Simulation summary

optB88-vdW gives ZrRh3B2 [P6/mmm, hexagonal] a mean density of states in a window of roughly ±0.2 eV centred on EF of 0.396 states/eV per atom.
vdW-DF-cx predicts that Ta3Mn3Sb2 [Pmm2, orthorhombic] (+2.4% equibiaxial strain in (010)) has a mean density of states in a window of roughly ±0.2 eV centred on EF of 0.699 states/eV per atom, a degree of spin polarisation around EF of 26.31 % and a maximum atom-resolved spin moment of 2.444 μ_B.
revPBE predicts that Bi2IrFeO6 [P4mm, tetragonal] has a mean density of states in a window of roughly ±0.2 eV centred on EF of 0.402 states/eV per atom, a degree of spin polarisation around EF of -44.58 % and a maximum atom-resolved spin moment of 3.451 μ_B.
PBE predicts that RuCu3 [P4/mmm, tetragonal] has a mean density of states in a window of roughly ±0.2 eV centred on EF of 0.800 states/eV per atom and a Fermi-surface average of vF of 4.231 10⁵ m/s.